{"compound": "CaScCuSe3", "space_group": "P2_1/m", "method": "PET-OMat-S (machine-learned potential)", "bulk modulus B0 [GPa]": 53}